With r²SCAN+rVV10, we obtain for a surface Ir atom (bonded to 9 Ir, and to Cl and Ta of the adsorbate; 0.1 Å above the adsorbate-free surface's top heavy atom; one of 2 alike) beside the adsorbed product of the step TaCl5 → TaCl4* + Cl* on bare (111)-oriented iridium surface (coverage 0.98 per nm²) (remark: the product may have lower forms) a shortest bond length Ir-Ir of 2.68 Å, a longest bond length Ir-Ir of 2.84 Å, a bond length Ir-Cl (to the adsorbate) of 2.47 Å and a bond length Ir-Ta (to the adsorbate) of 2.86 Å.